Relaxed structures from a DFT study of interstitial Au in InAl3P4 (P-43m)

They can include metastable forms and reference structures, such as a clean host or a free molecule. Learned potentials proposed many of the starting structures, and made any amorphous part.

A periodic cell (Al36AuIn12P48, atomic moments summing to 0.3 μB), relaxed in r2SCAN:
97
Lattice="5.5794 11.1589 5.5794 5.5794 5.5794 -11.1589 -5.5794 11.1589 -5.5794" pbc="T T T"
Al 0.012 13.962 -13.956
P 1.476 15.282 -12.617
Al 2.833 13.855 -11.277
In 5.581 5.61 -11.152
Al 2.798 8.377 -11.164
In 0.008 11.17 -11.171
In 0.016 16.73 -11.154
Al 2.814 19.6 -11.188
P 4.476 14.992 -10.055
P 1.37 18.367 -9.797
P 4.135 9.714 -9.714
P 1.475 12.623 -9.719
P -1.447 15.279 -9.705
P 4.14 20.91 -9.714
Au 2.876 15.347 -8.459
Al 2.799 5.588 -8.376
Al 0.012 8.378 -8.377
Al 5.589 8.379 -8.375
Al 2.802 11.162 -8.377
Al -0.064 13.881 -8.37
Al 5.697 13.859 -8.409
Al 5.613 19.599 -8.387
Al 2.792 22.344 -8.37
Al -2.813 11.163 -8.349
Al 2.2 17.556 -7.775
P 7.042 9.73 -7.06
P 4.143 12.63 -7.053
P 4.141 7.036 -7.046
P 1.469 9.708 -7.046
P -1.5 12.59 -7.015
P 7.034 15.288 -7.048
P 1.459 20.898 -7.033
P 7.066 20.892 -7.04
P 4.135 23.792 -7.043
P 4.215 18.377 -6.936
P 1.239 15.114 -6.818
Al 2.794 2.797 -5.588
In 0.015 5.599 -5.594
Al -2.784 8.377 -5.582
Al 2.807 8.374 -5.597
In 0.007 11.157 -5.586
In 5.601 11.174 -5.592
Al -2.779 13.973 -5.569
Al 8.377 13.966 -5.586
In 5.572 16.733 -5.591
In -0.022 16.911 -5.557
Al 2.794 13.885 -5.516
Al 2.797 19.616 -5.519
P 4.104 9.753 -4.161
P 1.478 7.046 -4.143
P -1.451 9.708 -4.127
P -4.108 12.63 -4.119
P 1.45 12.58 -4.085
P 7.045 12.636 -4.135
P -1.406 15.298 -4.144
P 4.122 15.285 -4.128
P 9.714 15.296 -4.131
P 1.492 18.242 -4.071
P 7.043 18.196 -4.134
P 4.145 20.921 -4.082
Al 0.006 2.792 -2.797
Al 2.784 5.577 -2.804
Al 0.021 8.374 -2.812
Al 5.538 8.457 -2.805
Al -2.781 11.163 -2.793
Al 2.801 11.151 -2.791
Al 0.017 13.966 -2.8
Al 5.594 13.96 -2.797
Al -2.733 16.703 -2.797
Al 2.803 16.741 -2.775
Al -0.001 19.547 -2.766
P -1.427 6.965 -1.562
P 1.465 4.121 -1.466
P 4.088 7.083 -1.506
P 1.478 9.711 -1.478
P 4.13 12.624 -1.48
P -1.464 12.654 -1.477
P 1.465 15.29 -1.455
P 7.043 15.295 -1.463
P -1.459 18.206 -1.462
P 4.133 18.213 -1.463
P 1.445 20.875 -1.437
In 0.071 11.262 -0.073
In 0.012 5.589 -0.016
Al 2.79 8.383 -0.007
In 5.583 11.191 0
Al 2.807 13.945 -0.021
In 0.018 16.77 -0.016
P 1.554 6.961 1.432
P 4.137 9.712 1.447
P 4.151 15.266 1.411
P 1.477 12.648 1.469
P 7.047 12.629 1.458
P 1.469 18.206 1.452
Al 2.809 16.703 2.725
Al 2.798 11.156 2.781
P 4.12 12.624 4.111

A periodic cell (Al18AuIn6P24, charge +1), relaxed in r2SCAN with forces of up to 0.11 eV/Å left:
49
Lattice="-5.5794 -5.5794 5.5794 -5.5794 5.5794 5.5794 -5.5794 0 -11.1589" pbc="T T T"
P -7.097 -1.405 -9.625
Al -8.403 0.101 -8.297
P -9.672 -1.456 -7.036
P -7.001 1.478 -6.998
In -11.15 -5.465 -5.561
Al -8.347 -2.77 -5.554
In -11.15 -0.082 -5.561
In -5.551 0.008 -5.552
Au -11.125 2.815 -5.547
Al -8.296 2.818 -5.546
P -9.673 -4.091 -4.087
P -12.627 -1.45 -4.077
P -7.002 -1.457 -4.11
P -9.626 1.43 -4.043
Al -11.142 -2.77 -2.76
Al -2.793 0.024 -2.774
Al -13.894 0.105 -2.812
Al -5.579 2.794 -2.77
Al -8.303 -0.062 -2.715
Al -11.134 2.817 -2.72
P -15.203 -1.407 -1.502
P -7.021 -4.103 -1.436
P -9.695 -1.46 -1.416
P -4.127 -1.424 -1.45
P -12.585 1.479 -1.415
P -7.03 1.473 -1.432
P -9.673 4.152 -1.431
Al -8.359 -2.796 0.025
In -11.131 0.014 0.026
In -5.576 0.016 0.016
Al -8.359 2.801 0.022
P -9.699 -4.105 1.481
P -7.02 -1.454 1.458
P -12.591 -1.421 1.49
P -9.685 1.472 1.479
P -4.127 1.479 1.462
P -7.045 4.157 1.47
Al -5.576 -2.77 2.799
Al -8.408 -0.058 2.765
Al -13.926 0.023 2.819
Al -11.142 2.792 2.812
Al -5.582 2.821 2.753
P -7.045 -4.088 4.127
P -7.088 1.441 4.091
P -9.715 -1.458 4.153
Al -8.369 -2.768 5.599
In -11.162 0.012 5.591
Al -8.42 2.819 5.588
P -9.715 1.478 7.041

A periodic cell (Al18AuIn6P24, charge +1), relaxed in r2SCAN:
49
Lattice="-5.5794 -5.5794 5.5794 -5.5794 5.5794 5.5794 -5.5794 0 -11.1589" pbc="T T T"
P -7.122 1.357 -7.12
Al -8.402 -2.812 -5.607
In -5.601 -0.126 -5.611
Al -8.46 2.764 -5.612
P -9.734 -4.155 -4.168
P -9.747 1.426 -4.162
P -7.069 -1.499 -4.131
Al -11.185 -2.81 -2.885
Al -8.338 0.057 -2.869
Al -2.777 -0.07 -2.782
Al -11.185 2.77 -2.83
Al -5.584 2.774 -2.756
P -9.622 -1.455 -1.551
P -7.032 -4.153 -1.465
P -4.141 -1.492 -1.468
P -12.652 1.449 -1.498
P -7.041 1.432 -1.463
P -9.702 4.078 -1.5
Au -11.275 -2.693 -0.144
Al -8.32 -2.804 -0.014
In -5.596 -0.039 -0.027
In -11.165 0.111 -0.02
Al -8.368 2.773 -0.018
P -4.155 1.426 1.42
P -7.038 4.095 1.43
P -9.692 -4.172 1.454
P -12.695 -1.452 1.514
P -7.037 -1.472 1.45
P -9.693 1.454 1.457
Al -2.875 -0.101 2.694
Al -5.602 -2.838 2.766
Al -8.372 -0.027 2.776
Al -14.01 0.051 2.812
Al -11.172 2.769 2.784
Al -5.598 2.752 2.765
P -7.058 -4.155 4.102
P -9.698 -1.474 4.109
P -4.157 -1.502 4.097
P -7.047 1.425 4.099
P -4.153 4.106 4.086
In -5.607 -0.041 5.54
Al -8.39 2.739 5.548
In -5.611 5.544 5.544
Al -8.386 -2.828 5.558
In -11.162 -0.039 5.56
P -7.072 -1.465 7
P -9.724 1.424 7.009
P -7.055 4.08 6.985
Al -8.399 -0.025 8.339

A periodic cell (Al36AuIn12P48, charge -1), relaxed in r2SCAN:
97
Lattice="5.5794 11.1589 5.5794 5.5794 5.5794 -11.1589 -5.5794 11.1589 -5.5794" pbc="T T T"
P 1.467 18.183 -15.259
Al 0.012 13.941 -13.942
P 1.469 15.271 -12.604
P 4.122 18.207 -12.599
P 4.13 23.767 -12.606
In 0.006 16.725 -11.151
Al 2.722 19.564 -11.226
Al 2.822 8.346 -11.108
Al 2.799 13.936 -11.143
In 5.566 16.757 -11.118
P 3.908 21.15 -9.981
P 4.152 9.711 -9.684
P 1.441 12.589 -9.712
P -1.453 15.262 -9.706
P 4.116 15.277 -9.673
P 1.451 18.197 -9.711
Al 5.571 8.367 -8.376
Al 2.788 11.151 -8.366
Al -0.037 13.886 -8.37
Al 5.58 13.91 -8.362
Al 2.66 16.637 -8.352
Al 2.71 22.393 -8.4
Al 2.817 5.553 -8.31
Al 0.006 8.359 -8.329
Au 4.212 19.56 -8.345
Al 6.487 18.877 -7.724
P 6.982 9.724 -7.084
P 7.101 15.161 -7.068
P 4.145 7.034 -7.018
P 1.459 9.711 -7.014
P -1.484 12.576 -7.028
P 4.098 12.62 -7.033
P 1.372 15.192 -7.01
P 1.448 20.873 -7.035
P 7.222 20.971 -6.957
P 4.12 23.765 -7.048
P 3.777 17.921 -6.763
In 5.897 16.937 -5.777
In 0.035 5.594 -5.575
Al -2.763 8.377 -5.568
Al 2.805 8.371 -5.574
In -5.561 11.153 -5.569
In 0.027 11.187 -5.56
In 5.572 11.179 -5.583
Al -2.788 13.93 -5.565
Al 8.389 13.906 -5.558
In -0.005 16.733 -5.567
In 5.564 22.279 -5.602
Al 2.791 25.087 -5.578
Al 2.832 13.992 -5.545
Al 2.666 19.511 -5.486
P 4.222 15.402 -4.231
P 1.482 7.045 -4.108
P -1.425 9.712 -4.115
P 4.13 9.711 -4.121
P 1.485 12.636 -4.107
P 6.969 12.681 -4.123
P -1.457 15.265 -4.112
P 9.714 15.275 -4.112
P 4.127 20.823 -4.124
P 1.399 18.162 -4.037
P 7.106 18.214 -3.991
Al 0.025 2.768 -2.774
Al -2.697 5.619 -2.793
Al 2.803 5.564 -2.788
Al 0.046 8.399 -2.773
Al 5.579 8.37 -2.788
Al -2.769 11.149 -2.773
Al 2.808 11.172 -2.776
Al 0.015 13.948 -2.774
Al 5.538 14.035 -2.841
Al -2.783 16.737 -2.79
Al 2.848 16.715 -2.828
Al -0.019 19.514 -2.757
Al 2.79 22.277 -2.791
P 4.128 7.029 -1.46
P 4.172 12.641 -1.501
P 1.513 15.271 -1.478
P 1.473 4.114 -1.446
P -1.401 7.075 -1.446
P 1.472 9.734 -1.429
P 7.037 15.265 -1.441
P 4.126 18.189 -1.442
P 1.459 20.844 -1.443
In 0.119 16.785 -0.056
In 0.017 5.574 0.006
Al 2.81 8.372 0.001
In 5.577 11.182 -0.014
Al 2.873 13.961 -0.039
P 1.648 12.535 1.348
P 1.475 7.036 1.447
P 4.183 9.677 1.435
P 7.051 12.596 1.465
P 4.174 15.284 1.459
P 1.502 18.211 1.477
Al 2.839 11.091 2.794
P 4.143 12.601 4.128

A periodic cell (Al18AuIn6P24, atomic moments summing to 0.4 μB), relaxed in r2SCAN:
49
Lattice="-5.5794 -5.5794 5.5794 -5.5794 5.5794 5.5794 -5.5794 0 -11.1589" pbc="T T T"
P -9.662 -1.502 -7.068
P -7.031 1.435 -7.063
Al -8.34 -2.824 -5.607
In -11.089 -0.059 -5.59
In -5.612 -0.02 -5.599
Al -8.346 2.768 -5.595
In -11.146 5.553 -5.547
P -9.68 -4.137 -4.146
P -12.57 -1.475 -4.143
P -7.03 -1.488 -4.146
P -9.675 1.429 -4.143
P -12.602 4.087 -4.135
Al -11.137 -2.823 -2.813
Al -13.894 -0.034 -2.797
Al -8.353 -0.035 -2.812
Al -2.742 0.04 -2.827
Al -11.137 2.765 -2.816
P -3.898 -1.659 -1.682
P -7.091 1.545 -1.57
P -7.009 -4.164 -1.499
P -9.678 -1.496 -1.49
P -12.577 1.433 -1.478
P -9.736 4.16 -1.503
P -15.239 -1.423 -1.419
Al -8.405 -2.885 -0.051
In -11.146 -0.055 -0.055
Al -8.415 2.845 -0.065
Au -5.357 -1.591 0.098
In -6.257 0.806 0.646
P -9.728 -4.171 1.431
P -12.593 -1.472 1.421
P -9.699 1.415 1.355
P -7.011 4.119 1.429
P -4.024 1.546 1.499
P -7.184 -1.676 1.595
Al -13.932 -0.021 2.748
Al -11.13 2.725 2.703
Al -5.526 -2.886 2.815
Al -11.116 -2.775 2.753
Al -2.777 -0.031 2.762
Al -8.343 0.073 2.771
Al -5.515 2.843 2.832
P -9.66 -1.445 4.081
P -6.925 1.405 4.123
P -7.002 -4.166 4.151
Al -8.332 -2.773 5.539
Al -8.276 2.714 5.54
In -11.135 -0.03 5.551
P -9.648 1.395 7.011

A periodic cell (Al18AuIn6P24, charge +2, atomic moments summing to 0.5 μB), relaxed in r2SCAN with forces of up to 0.27 eV/Å left:
49
Lattice="-5.5794 -5.5794 5.5794 -5.5794 5.5794 5.5794 -5.5794 0 -11.1589" pbc="T T T"
P -7.084 1.455 -6.997
Al -8.299 -2.839 -5.566
In -5.581 -0.022 -5.56
Al -8.377 2.857 -5.562
Au -11.065 -2.161 -5.262
P -9.709 -4.191 -4.116
P -7.061 -1.453 -4.129
P -9.687 1.52 -4.086
Al -5.611 -2.797 -2.793
Al -8.383 -0.014 -2.792
Al -2.86 -0.014 -2.811
Al -11.205 2.823 -2.776
Al -5.62 2.775 -2.795
Al -11.104 -2.854 -2.659
P -7.066 -4.108 -1.455
P -4.183 -1.449 -1.462
P -12.605 1.425 -1.463
P -7.083 1.458 -1.468
P -9.739 4.124 -1.457
P -9.702 -1.446 -1.44
Al -8.397 -2.801 0.007
In -0.072 -0.051 0.006
In -11.161 -0.011 0.01
In -5.667 -0.029 -0.031
Al -8.412 2.776 -0.008
P -7.105 4.15 1.419
P -9.743 -4.114 1.451
P -7.085 -1.46 1.458
P -1.534 -1.458 1.481
P -12.618 -1.438 1.46
P -4.244 1.428 1.453
P -9.741 1.459 1.453
Al -5.656 -2.833 2.727
Al -2.805 0.091 2.746
Al -5.661 2.845 2.735
Al -13.925 -0.037 2.836
Al -8.438 -0.024 2.764
P -4.068 -1.552 4.019
P -7.094 -4.146 4.123
P -9.758 -1.457 4.109
P -7.162 1.528 4.058
P -4.19 4.105 4.129
In -5.419 0.417 5.331
Al -8.521 -2.853 5.538
In -11.215 -0.014 5.548
Al -8.459 2.824 5.592
P -9.759 1.431 7.003
P -7.331 -1.659 7.266
Al -8.492 0.08 8.45

A periodic cell (Al18AuIn6P24, charge +2, net moment 1 μB), relaxed in HSE06 with forces of up to 0.12 eV/Å left:
49
Lattice="-5.5794 -5.5794 5.5794 -5.5794 5.5794 5.5794 -5.5794 0 -11.1589" pbc="T T T"
Al -8.344 -0.017 -8.374
P -9.673 -1.464 -7.052
P -7.026 1.432 -7.038
Al -8.491 2.722 -5.746
In -11.168 -5.551 -5.56
Al -8.366 -2.775 -5.576
In -5.591 0.003 -5.545
P -9.769 -4.033 -4.132
P -7.024 -1.472 -4.116
P -12.617 -1.414 -4.08
P -9.751 1.421 -4.109
Au -7.528 2.589 -3.256
Al -11.208 -2.765 -2.778
Al -5.588 -2.793 -2.772
Al -8.4 -0.123 -2.773
Al -2.695 -0.041 -2.771
Al -11.181 2.833 -2.795
Al -5.191 2.528 -2.5
P -4.061 -1.499 -1.494
P -12.616 1.507 -1.476
P -7.023 -4.123 -1.441
P -9.711 -1.528 -1.422
P -9.699 4.138 -1.444
P -7.081 1.301 -1.288
In -11.031 0.121 -0.126
Al -8.313 -2.786 0.027
In -5.385 -0.113 0.08
Al -8.39 2.815 0.065
P -12.905 -1.036 1.114
P -9.596 -4.202 1.45
P -7.005 -1.44 1.465
P -9.7 1.461 1.501
P -4.068 1.477 1.478
P -6.988 4.102 1.451
Al -5.559 -2.794 2.795
Al -8.318 0.017 2.787
Al -14.068 0.149 2.825
Al -5.572 2.763 2.781
P -7.015 -4.11 4.129
P -7.008 1.458 4.134
P -9.608 -1.414 4.201
In -5.596 -0.075 5.527
Al -8.289 -2.786 5.628
In -11.156 0.006 5.591
Al -8.344 2.773 5.586
P -9.707 1.469 7.023
P -7.027 4.133 7.015
Al -8.369 0.054 8.363
P -9.746 -1.394 9.663

A periodic cell (Al18AuIn6P24, charge +1), relaxed in HSE06:
49
Lattice="-5.5794 -5.5794 5.5794 -5.5794 5.5794 5.5794 -5.5794 0 -11.1589" pbc="T T T"
P -7.096 1.439 -7.052
P -9.686 -1.48 -7.05
Al -8.334 -2.911 -5.742
In -5.513 0.119 -5.652
In -11.136 -0.042 -5.584
Al -8.359 2.833 -5.608
P -6.582 -1.848 -4.571
P -9.788 1.569 -4.175
P -9.688 -4.136 -4.146
Au -8.22 -1.83 -2.957
Al -11.222 -2.837 -2.802
Al -2.77 -0.016 -2.764
Al -11.212 2.871 -2.804
Al -8.649 0.453 -2.507
P -12.613 1.363 -1.612
P -7.02 -4.131 -1.474
P -4.107 -1.481 -1.469
P -9.685 4.133 -1.471
P -6.979 1.566 -1.369
P -9.882 -1.532 -1.28
In -5.572 -0.044 -0.016
Al -8.357 -2.829 0.062
In -11.229 0.157 0.074
Al -8.352 2.868 0.053
P -6.984 -1.506 1.449
P -12.597 -1.441 1.434
P -1.485 -1.423 1.429
P -4.141 1.446 1.426
P -9.69 -4.14 1.507
P -9.543 1.364 1.458
P -7.006 4.154 1.483
Al -5.541 -2.828 2.778
Al -11.134 -2.748 2.773
Al -8.272 -0.074 2.811
Al -13.936 -0.017 2.774
Al -2.831 -0.008 2.76
Al -10.995 2.668 2.759
Al -5.575 2.767 2.782
P -7.021 -4.128 4.104
P -9.679 -1.465 4.119
P -7.001 1.434 4.133
P -4.126 4.117 4.097
In -5.584 5.565 5.546
Al -8.367 -2.831 5.551
In -11.131 -0.014 5.572
Al -8.354 2.77 5.566
P -7.023 -1.51 6.984
P -9.676 1.436 7.012
Al -8.377 -0.084 8.279

A periodic cell (Al18AuIn6P24, net moment 1 μB), relaxed in HSE06:
49
Lattice="-5.5794 -5.5794 5.5794 -5.5794 5.5794 5.5794 -5.5794 0 -11.1589" pbc="T T T"
P -7.104 1.399 -7.052
Al -8.332 -2.915 -5.717
In -5.5 0.071 -5.668
In -11.126 -0.046 -5.572
Al -8.331 2.839 -5.62
P -6.646 -1.813 -4.513
P -9.678 -4.163 -4.17
P -9.772 1.597 -4.229
Au -8.248 -1.466 -2.904
Al -11.207 -2.914 -2.81
Al -11.199 2.848 -2.831
Al -2.77 -0.032 -2.745
Al -8.94 0.76 -2.219
P -12.621 1.375 -1.614
P -7 -4.163 -1.482
P -4.115 -1.5 -1.467
P -9.66 4.114 -1.499
P -6.928 1.596 -1.382
P -9.896 -1.68 -1.264
In -5.582 -0.046 -0.031
In -11.141 0.147 -0.016
Al -8.33 2.845 0.04
Al -8.35 -2.908 0.053
P -6.998 -1.524 1.429
P -12.561 -1.423 1.402
P -1.495 -1.426 1.42
P -4.137 1.436 1.419
P -9.693 -4.183 1.516
P -9.545 1.374 1.468
P -7.007 4.152 1.496
Al -5.547 -2.834 2.77
Al -11.118 -2.741 2.751
Al -8.265 -0.071 2.802
Al -13.917 -0.025 2.752
Al -2.844 -0.027 2.758
Al -11.028 2.66 2.754
Al -5.567 2.764 2.775
P -7.01 -4.142 4.111
P -9.653 -1.468 4.11
P -4.115 -1.496 4.112
P -6.989 1.427 4.13
In -5.564 5.539 5.544
Al -8.353 -2.832 5.553
In -11.133 -0.041 5.562
Al -8.353 2.762 5.562
P -7.004 -1.53 7.001
P -9.683 1.425 6.999
Al -8.369 -0.078 8.27
P -9.688 -1.47 9.652

A periodic cell (Al18AuIn6P24, charge -1), relaxed in HSE06:
49
Lattice="-5.5794 -5.5794 5.5794 -5.5794 5.5794 5.5794 -5.5794 0 -11.1589" pbc="T T T"
P -7.13 1.374 -7.05
Al -8.35 -2.899 -5.693
In -5.492 0.073 -5.673
Al -8.293 2.868 -5.615
In -11.112 -0.03 -5.546
P -6.689 -1.766 -4.474
P -9.723 1.612 -4.25
P -9.68 -4.188 -4.18
P -12.572 -1.534 -4.142
P -4.113 1.376 -4.037
Au -8.304 -1.403 -2.861
Al -11.21 -2.972 -2.806
Al -11.179 2.799 -2.812
Al -2.769 -0.051 -2.735
Al -9.015 0.867 -2.137
P -12.692 1.399 -1.612
P -9.65 4.117 -1.507
P -4.122 -1.499 -1.448
P -6.902 1.611 -1.416
P -9.921 -1.811 -1.239
In -10.974 0.261 -0.185
In -5.598 -0.03 -0.038
Al -8.355 2.792 0.025
Al -8.352 -2.965 0.053
P -12.48 -1.355 1.326
P -7.014 -1.525 1.418
P -1.482 -1.441 1.434
P -4.138 1.434 1.419
P -9.555 1.393 1.541
P -7.021 4.134 1.483
Al -11.121 -2.713 2.721
Al -13.888 -0.05 2.719
Al -5.559 -2.83 2.761
Al -8.259 -0.066 2.821
Al -2.856 -0.045 2.755
Al -11.058 2.677 2.768
Al -5.573 2.765 2.77
P -7.007 -4.15 4.112
P -9.638 -1.477 4.112
P -4.138 -1.495 4.114
P -12.574 1.391 4.093
P -6.98 1.428 4.145
In -5.562 5.517 5.539
Al -8.343 -2.831 5.559
In -11.136 -0.062 5.556
Al -8.35 2.767 5.57
P -9.696 1.424 6.987
Al -8.385 -0.076 8.266
P -9.685 -1.481 9.639

A periodic cell (Al18AuIn6P24, charge +3), relaxed in HSE06 with forces of up to 0.15 eV/Å left:
49
Lattice="-5.5794 -5.5794 5.5794 -5.5794 5.5794 5.5794 -5.5794 0 -11.1589" pbc="T T T"
Al -8.345 -0.028 -8.39
P -9.667 -1.468 -7.063
P -7.009 1.41 -7.061
Al -8.502 2.646 -5.78
Al -8.365 -2.773 -5.576
In -5.589 -0.002 -5.541
P -9.765 -4.038 -4.142
P -7.019 -1.478 -4.118
P -12.62 -1.422 -4.082
P -9.755 1.413 -4.097
Au -7.585 2.585 -3.324
Al -11.205 -2.768 -2.787
Al -5.582 -2.787 -2.77
Al -8.39 -0.157 -2.763
Al -2.7 -0.039 -2.771
Al -11.179 2.842 -2.783
Al -5.213 2.526 -2.507
P -4.059 -1.494 -1.489
P -12.618 1.512 -1.473
P -7.008 -4.114 -1.433
P -9.72 -1.541 -1.417
P -15.285 -1.357 -1.448
P -9.698 4.139 -1.435
P -7.099 1.327 -1.324
In -11.018 0.133 -0.141
Al -8.322 -2.791 0.032
In -5.38 -0.105 0.081
Al -8.386 2.827 0.076
P -12.881 -1.014 1.164
P -9.606 -4.201 1.453
P -7.015 -1.433 1.458
P -9.697 1.464 1.507
P -4.065 1.487 1.48
P -6.975 4.103 1.467
Al -5.563 -2.791 2.787
Al -8.315 0.016 2.793
Al -5.551 2.764 2.801
Al -14.086 0.165 2.861
P -7.023 -4.103 4.119
P -6.995 1.466 4.144
P -9.623 -1.415 4.192
In -5.603 -0.108 5.514
In -5.614 -5.533 5.602
Al -8.296 -2.783 5.619
In -11.15 0.007 5.597
Al -8.343 2.775 5.588
P -9.704 1.472 7.025
P -7.02 4.123 7.018
Al -8.352 0.065 8.351

A periodic cell (Al18AuIn6P24, charge +2, net moment 1 μB), relaxed in DD-RSH-CAM with forces of up to 0.10 eV/Å left:
49
Lattice="-5.5794 -5.5794 5.5794 -5.5794 5.5794 5.5794 -5.5794 0 -11.1589" pbc="T T T"
Al -8.343 -0.017 -8.372
P -9.67 -1.467 -7.055
P -7.03 1.437 -7.036
Al -8.496 2.728 -5.747
In -11.167 -5.551 -5.56
Al -8.365 -2.774 -5.576
In -5.592 0.001 -5.547
P -9.767 -4.03 -4.13
P -7.027 -1.471 -4.112
P -12.62 -1.416 -4.078
P -9.751 1.418 -4.113
Au -7.524 2.59 -3.254
Al -11.21 -2.765 -2.776
Al -5.589 -2.792 -2.772
Al -8.402 -0.122 -2.769
Al -2.696 -0.041 -2.771
Al -11.178 2.831 -2.798
Al -5.188 2.525 -2.494
P -4.058 -1.502 -1.497
P -12.618 1.511 -1.479
P -7.026 -4.121 -1.444
P -9.71 -1.533 -1.423
P -9.696 4.136 -1.447
P -7.076 1.296 -1.284
In -11.028 0.124 -0.127
Al -8.313 -2.787 0.028
In -5.383 -0.117 0.085
Al -8.388 2.813 0.063
P -12.908 -1.03 1.105
P -9.596 -4.201 1.451
P -7.009 -1.444 1.469
P -9.697 1.466 1.504
P -4.064 1.479 1.482
P -6.991 4.1 1.451
Al -5.559 -2.794 2.796
Al -8.319 0.018 2.786
Al -14.066 0.148 2.822
Al -5.574 2.762 2.779
P -7.017 -4.109 4.127
P -7.012 1.46 4.131
P -9.605 -1.414 4.201
In -5.598 -0.076 5.526
Al -8.289 -2.787 5.629
In -11.157 0.007 5.591
Al -8.343 2.774 5.586
P -9.704 1.471 7.025
P -7.029 4.13 7.019
Al -8.368 0.055 8.362
P -9.748 -1.394 9.656

A periodic cell (Al18AuIn6P24, charge +1), relaxed in DD-RSH-CAM:
49
Lattice="-5.5794 -5.5794 5.5794 -5.5794 5.5794 5.5794 -5.5794 0 -11.1589" pbc="T T T"
P -9.682 -1.484 -7.052
P -7.1 1.441 -7.054
Al -8.332 -2.914 -5.744
In -5.511 0.12 -5.655
In -11.135 -0.044 -5.584
Al -8.359 2.834 -5.607
P -6.578 -1.851 -4.575
P -9.786 1.571 -4.173
P -9.688 -4.134 -4.146
Au -8.22 -1.828 -2.957
Al -11.221 -2.836 -2.8
Al -2.771 -0.017 -2.764
Al -11.212 2.873 -2.804
Al -8.652 0.454 -2.504
P -12.614 1.363 -1.618
P -7.02 -4.129 -1.474
P -4.105 -1.485 -1.472
P -9.681 4.131 -1.475
P -6.98 1.567 -1.37
P -9.886 -1.526 -1.277
In -5.571 -0.045 -0.017
Al -8.359 -2.828 0.062
In -11.235 0.162 0.079
Al -8.351 2.87 0.052
P -12.601 -1.443 1.439
P -1.489 -1.425 1.431
P -4.14 1.447 1.427
P -9.688 -4.138 1.51
P -6.986 -1.509 1.451
P -9.536 1.364 1.459
P -7.008 4.153 1.486
Al -5.541 -2.829 2.778
Al -11.134 -2.747 2.773
Al -8.27 -0.075 2.812
Al -13.937 -0.014 2.774
Al -2.832 -0.009 2.76
Al -10.993 2.664 2.757
Al -5.576 2.766 2.783
P -7.023 -4.126 4.102
P -9.676 -1.467 4.117
P -7.003 1.435 4.133
P -4.124 4.114 4.094
In -5.584 5.564 5.545
Al -8.367 -2.832 5.551
In -11.13 -0.015 5.573
Al -8.355 2.77 5.566
P -7.024 -1.513 6.985
P -9.674 1.437 7.014
Al -8.377 -0.086 8.277

A periodic cell (Al18AuIn6P24, net moment 1 μB), relaxed in DD-RSH-CAM:
49
Lattice="-5.5794 -5.5794 5.5794 -5.5794 5.5794 5.5794 -5.5794 0 -11.1589" pbc="T T T"
P -7.108 1.401 -7.054
Al -8.329 -2.917 -5.719
In -5.497 0.073 -5.67
In -11.125 -0.048 -5.571
Al -8.331 2.84 -5.619
P -6.639 -1.818 -4.52
P -9.676 -4.16 -4.169
P -9.77 1.598 -4.225
Au -8.246 -1.467 -2.906
Al -11.206 -2.913 -2.807
Al -11.2 2.85 -2.832
Al -2.77 -0.031 -2.744
Al -8.942 0.758 -2.217
P -12.623 1.375 -1.62
P -7.002 -4.159 -1.483
P -4.113 -1.504 -1.471
P -9.657 4.111 -1.502
P -6.932 1.597 -1.384
P -9.9 -1.674 -1.26
In -5.582 -0.048 -0.032
In -11.148 0.153 -0.009
Al -8.329 2.846 0.041
Al -8.353 -2.906 0.052
P -7 -1.527 1.43
P -12.565 -1.424 1.406
P -1.499 -1.426 1.422
P -4.137 1.438 1.419
P -9.691 -4.18 1.519
P -9.538 1.374 1.47
P -7.009 4.151 1.499
Al -5.547 -2.834 2.77
Al -11.119 -2.74 2.751
Al -8.262 -0.072 2.804
Al -13.918 -0.023 2.753
Al -2.846 -0.027 2.758
Al -11.026 2.657 2.751
Al -5.568 2.764 2.775
P -7.011 -4.14 4.11
P -9.651 -1.47 4.109
P -4.112 -1.5 4.11
P -6.99 1.429 4.13
In -5.564 5.539 5.544
Al -8.353 -2.832 5.553
In -11.134 -0.041 5.561
Al -8.354 2.763 5.562
P -7.005 -1.533 7.004
P -9.682 1.427 7.001
Al -8.37 -0.08 8.268
P -9.686 -1.473 9.65

A periodic cell (Al18AuIn6P24, charge -1), relaxed in DD-RSH-CAM:
49
Lattice="-5.5794 -5.5794 5.5794 -5.5794 5.5794 5.5794 -5.5794 0 -11.1589" pbc="T T T"
P -7.134 1.375 -7.052
Al -8.345 -2.902 -5.695
In -5.489 0.075 -5.676
Al -8.293 2.869 -5.616
In -11.11 -0.031 -5.546
P -6.683 -1.77 -4.481
P -9.678 -4.184 -4.177
P -9.72 1.614 -4.247
P -12.572 -1.537 -4.14
P -4.11 1.378 -4.033
Au -8.303 -1.402 -2.862
Al -11.21 -2.972 -2.802
Al -11.18 2.802 -2.813
Al -2.769 -0.051 -2.732
Al -9.016 0.868 -2.136
P -12.692 1.398 -1.618
P -4.121 -1.504 -1.452
P -9.647 4.113 -1.51
P -6.905 1.613 -1.419
P -9.926 -1.806 -1.234
In -10.986 0.26 -0.173
In -5.598 -0.031 -0.04
Al -8.353 2.793 0.026
Al -8.356 -2.964 0.053
P -12.484 -1.357 1.33
P -7.016 -1.528 1.418
P -1.486 -1.441 1.436
P -4.138 1.436 1.419
P -9.549 1.392 1.542
P -7.023 4.133 1.486
Al -11.12 -2.712 2.721
Al -13.889 -0.048 2.72
Al -5.559 -2.829 2.761
Al -8.256 -0.068 2.822
Al -2.859 -0.045 2.755
Al -11.057 2.674 2.763
Al -5.573 2.766 2.771
P -7.008 -4.148 4.111
P -9.636 -1.478 4.11
P -4.135 -1.5 4.113
P -12.576 1.395 4.091
P -6.98 1.43 4.145
In -5.56 5.518 5.539
Al -8.343 -2.831 5.559
In -11.137 -0.062 5.555
Al -8.351 2.768 5.57
P -9.695 1.426 6.989
Al -8.386 -0.078 8.263
P -9.683 -1.483 9.637
